Simulation summary

Calculations on the reaction IrF* → Ir* + F* on Ir(211) precovered with 5.5 H per nm² (1.09 nm² cell) with optB88-vdW//rev-vdW-DF2 (remark: this method puts whole depositions too far uphill) yield an energy of reaction with all species adsorbed separately of 0.92 eV. Calculations on the reaction [C6H4N3]* + Ru(EtCp)2 → EtCp* + [C6H4N3]Ru(EtCp) (Ru(EtCp)2 = bis(ethylcyclopentadienyl)ruthenium) at a full inhibitor layer of benzotriazole (bound by benzotriazole + OH* → C6H4N3* + H2O; 2.1 per nm²), less one molecule per cell, on non-crystalline SiO2 with 4.1 surface OH groups per square nanometer (supercell area of 1.45 nm²) with HSE06-D3(BJ)//r2SCAN+rVV10 (remark: not checked against measurements; one patch of a glass that a learned potential made; the reference layer relaxed to a lower form; the separated products may be too high; the slab has a lower form) yield a net reaction energy with reactants and products at infinite separation of 2.77 eV. Calculations on the reaction MoCp2* → Mo(cyclo[CCHCHCHCH])(Cp)* + H* on Mo(321) with rev-vdW-DF2 (remark: this method puts whole depositions too far uphill) yield an energy of reaction with all species adsorbed separately of -0.58 eV. Calculations on the reaction O-H* + HfCl4 → O-HfCl3* + HCl (first ligand exchange) on non-crystalline Ta2O5 bearing 4.7 surface OH groups per nm² (simulation cell of area 1.27 nm²) with RPBE//r2SCAN+rVV10 (remark: not checked against measurements; one patch of a glass that a learned potential made; other bonds change too) yield a reaction energy after byproduct desorption, relative to the separated reactants of -0.27 eV and a volatile by-product desorption energy of 0.16 eV. With r2SCAN+rVV10//rev-vdW-DF2, we obtain for the splitting of adsorbed CH3C(CH)CH2 into adsorbed CH3C(CH)CH and one hydrogen adatom on the silicon-terminated (10-11) plane of hexagonal MoSi2 (remark: not checked against measurements) an energy of reaction with all species adsorbed separately of -0.51 eV. With optB88-vdW//rev-vdW-DF2, we obtain for the reaction H2O* + O* → 2 OH* on Rh(211) (remark: not checked against measurements) an energy of reaction with all species adsorbed separately of -0.62 eV. With rev-vdW-DF2, we obtain for dissociation of adsorbed Ru(OH) into Ru* and OH* on Ru(10-11) (remark: this method puts whole depositions too far uphill) an energy of reaction with all species adsorbed separately of 0.17 eV. Calculations on the reaction Mo(N(CH3)2)(NH2)* → Mo(N(CH3)2)(NH)* + H* on Mo/N-terminated β-Mo2N(001) with optB88-vdW//rev-vdW-DF2 (remark: this method puts whole depositions too far uphill) yield an energy of reaction with all species adsorbed separately of 0.03 eV. With r2SCAN+rVV10, we obtain for the reaction [C2H3O2]* + Hf(NMe2)4 → NMe2* + [C2H3O2]Hf(NMe2)3* (Hf(NMe2)4 = tetrakis(dimethylamido)hafnium) at a full inhibitor layer of acetic acid (bound by AcOH + OH* → C2H3O2* + H2O; 4.1 per nm²), less one molecule per cell, on amorphous MoO3 with 4.1 × 10¹⁴ OH/cm² (model of Mo native oxide) (supercell area of 1.46 nm²) (remark: not checked against measurements; a structure isn't fully relaxed; one patch of a glass that a learned potential made; the reference layer relaxed to a lower form) an E(adsorbed products) − E(separated reactants) of -1.87 eV. Calculations on transfer of one H atom from adsorbed cyclo[CH2CH2CH2CHCH] to the surface, giving cyclo[CH2CH2CHCHCH]*, on the silicon-terminated (110) facet of Mo3Si with r2SCAN+rVV10//rev-vdW-DF2 (remark: not checked against measurements) yield an energy of reaction with all species adsorbed separately of 0.26 eV. With r2SCAN+rVV10//rev-vdW-DF2, we obtain for the reaction Si2H6* → 2 SiH3* on Ni/Si-terminated NiSi(111) precovered with 2.6 Si per nm² (A = 1.16 nm²) (remark: not checked against measurements) an energy of reaction with all species adsorbed separately of -1.15 eV. Calculations on the reaction SiH2OCH(CH3)2* → SiHOCH(CH3)2* + H* on Si-terminated C49-TiSi2(021) (axes a < c < b) with rev-vdW-DF2 (remark: not checked against measurements; the surface itself rearranges) yield an energy of reaction with all species adsorbed separately of -0.06 eV. With r2SCAN+rVV10//rev-vdW-DF2, we obtain for the surface reaction SiI2CH3_ads → CH3_ads + SiI2_ads over Cu(111) (remark: not checked against measurements) an energy of reaction with all species adsorbed separately of -0.12 eV. With ωB97M-V//r2SCAN+rVV10, we obtain for the reaction O-H* + HfI4 → O-HfI3* + HI at a full inhibitor layer of ethanol (bound by EtOH + OH* → C2H5O* + H2O; 5.9 per nm²), less one molecule per cell, on amorphous HfO2 with 6.7 OH per nm² (1.19 nm² cell) (remark: not checked against measurements; one patch of a glass that a learned potential made) a net reaction energy with reactants and products at infinite separation of 0.50 eV. Calculations on the reaction [C2H3O2]* + AlMe3 → Me* + [C2H3O2]AlMe2* (AlMe3 = trimethylaluminium) at a full inhibitor layer of acetic acid (bound by AcOH + OH* → C2H3O2* + H2O; 5.4 per nm²), less one molecule per cell, on non-crystalline Al2O3 with 7.2 surface OH groups per square nanometer (supercell area of 1.11 nm²) with rev-vdW-DF2//r2SCAN+rVV10 (remark: not checked against measurements; a chelated product may be lower; one patch of a glass that a learned potential made; other bonds change too; the reference layer relaxed to a lower form; the slab has a lower form) yield an E(adsorbed products) − E(separated reactants) of -0.32 eV. With RPBE//rev-vdW-DF2, we obtain for the dissociation of adsorbed Al(CH3)2Br into adsorbed Al(CH3)2 and Br on the Al/Sc-terminated Al3Sc(111) surface (remark: this method puts whole depositions too far uphill) an energy of reaction with all species adsorbed separately of -0.17 eV. Calculations on H2_ads + Cl_ads -> HCl_ads + H_ads on CoSi(100) (mixed Co/Si-terminated) with RPBE//rev-vdW-DF2 (remark: not checked against measurements) yield an energy of reaction with all species adsorbed separately of 1.10 eV. Calculations on the reaction P-O + NH3 → P-NH2 + H-O of one molecule with one P-O bond in B/P co-doped amorphous silica (3 B and 2 P per 14 Si, Si28B6P4O75 supercell) (attack at P in 4-fold O coordination, leaving O attached to 1 B and 1 P with a bond angle of 110°, at one 1.56 Å bond selected for a low-energy TS) with PBE0-D3(BJ) on r2SCAN+rVV10 geometries (remark: the same calculation in r2SCAN+rVV10 missed its lab check on reaction energies; the glass is a bond-switching model; other bonds change too; includes a lasting rearrangement of the glass) yield an energy of reaction from the separated gas molecule and glass, negative when energetically favored of -0.19 eV. With rev-vdW-DF2//r2SCAN+rVV10, we obtain for the reaction N-H* + MoF6 → N-MoF5* + HF on amorphous Si3N4 with 4.3 F and 4.3 NH per nm² (1.16 nm² cell) (remark: not checked against measurements; its edge-sharing tetrahedra may be unusually reactive; one patch of a glass that a learned potential made; the slab has a lower form) an E(adsorbed products) − E(separated reactants) of -0.29 eV, a net reaction energy with reactants and products at infinite separation of 0.08 eV and an energy required to desorb the gaseous product of 0.37 eV. Calculations on the reaction O-H* + RuO4 → O* and (RuO4·H)* on amorphous WO3 with 4.1 OH/nm² (model of the native oxide on W) (supercell area of 1.46 nm²) with rev-vdW-DF2//r2SCAN+rVV10 (remark: not checked against measurements; one patch of a glass that a learned potential made) yield an E(adsorbed products) − E(separated reactants) of 0.58 eV. Calculations on Cl atom transfer from adsorbed TaCl2 to the Si-terminated TaSi2(10-12) surface, leaving TaCl* with optB88-vdW//rev-vdW-DF2 (remark: this method puts whole depositions too far uphill) yield an energy of reaction with all species adsorbed separately of -0.08 eV. With rev-vdW-DF2 on r2SCAN+rVV10 geometries, we obtain for the reaction C=C + H2O → C(OH)-CH of one molecule with one C=C bond in a-C:H with a hydrogen content of 36 at.% (simulation cell C96H54) (at one 1.37 Å bond picked for a low product, with the attacked C bonded to 1 H and 2 C, and the double bond's other C to 3 C at angles of 108° and 127° to the bond) (remark: the same calculation in r2SCAN+rVV10 missed its lab check on reaction energies; the glass is a bond-switching model) an energy of reaction from the separated gas molecule and glass, negative when energetically favored of -0.76 eV. Calculations on the reaction SiH2Cl2(g) → SiH2Cl* + Cl* (dissociative adsorption; SiH2Cl goes to the Si atom and Cl to the Sb atom) at the two atoms of one dimer (bare Si and bare Sb) on H-terminated Si(001)-(2×1) except at the reaction site (surface supercell of 2.36 nm²) with rev-vdW-DF2//r2SCAN+rVV10 (remark: not checked against measurements; other bonds change too; the surface rearranged as it relaxed) yield an energy change on going from the separated reactants to the product of -0.13 eV. Calculations on the surface reaction Ni(TMEDA)Cl2(ads) + Al(CH3)2Cl(ads) → Ni(TMEDA)Cl(ads) + Al(CH3)2Cl2(ads) on NiAl(110) with Al/Ni termination (tmeda: tetramethylethylenediamine) with rev-vdW-DF2 (remark: this method puts whole depositions too far uphill) yield an energy of reaction with all species adsorbed separately of -0.91 eV.